First-principles data

1. MnPdPt2 (space group P4/mmm): r2SCAN formation enthalpy -0.47 eV per atom
2. Ra2MoO4 (space group Pnma): r2SCAN+U magnetic moment per atom 0.00 μB/atom